r2SCAN meta-GGA predicts that Na2In2Bi2Sb5As (Pm) has a ρ of 5.67 g/cm3, an energy relative to the most stable decomposition products of 25 meV per atom and a crystal binding energy relative to isolated atoms of 2.50 eV/atom.